Calculated properties

Formula; System; Functional; Remark; E_abs (O reference: H2O(g) − H2(g), exothermic if < 0) [eV]; Relative energy vs. surface O [eV]
subsurface interstitial O under the Si/Ti-terminated C54-TiSi2(131) surface; axes a < b < c, 1.4 O atoms/nm², most stable site 2.15–4.3 Å below the surface; r2SCAN+rVV10 on rescaled rev-vdW-DF2 geometries; the same calculation in rev-vdW-DF2 missed its lab check on pure metals; 0.90; 2.93